formula & symmetry & case & theory & shortest Sr–S bond length, q = 0 [angstrom] & displacement of Sr from the lattice site in charge state 0 [angstrom] \\
\hline
Ge4Se3S & P-1 & Sr on Ge's site, an ordered alloy, on the 2i site with 1 S + 2 Se neighbours at a mean 2.53 Å & HSE06 & 2.97 & 0.54 \\